(101)-oriented alpha-cristobalite SiO2 with 4.9 Q3 Si-OH surface sites per nm², band of the O-H stretch of OH bonded to Hf (the highest in wavenumber of 3 such; one mode per cell) at the reacting site after the step O-Hf(C5H5)(OH)2* + H2O → O-Hf(OH)3* + CpH (earlier: HfCp(NMe2)3 binds at O-H and loses NMe2 as HNMe2, then H2O replaces the grafted group's NMe2 with OH, releasing HNMe2 (twice)), 1.6 nm² cell | r²SCAN+rVV10 (remark: such values missed their lab check in r2SCAN+rVV10; the product may have lower forms) | harmonic wavenumber 3940 cm-1 | anharmonic wavenumber (Morse estimate) 3754 cm-1 | harmonic wavenumber with D in place of H 2873 cm-1